[Meep, on r²SCAN] MgTlIn in P-62m: WGP extinction ratio at 193 nm = -0.7 dB, wire-grid transmittance T at λ = 193 nm = 27 %
[HSE06 hybrid DFT] orthorhombic zinc germanium nitride: magnetization M = 0.00 Bohr magnetons per atom